CaGaI3 (C2/m) / TASK / harmonic mean of the directional hole effective masses: 0.953 m_0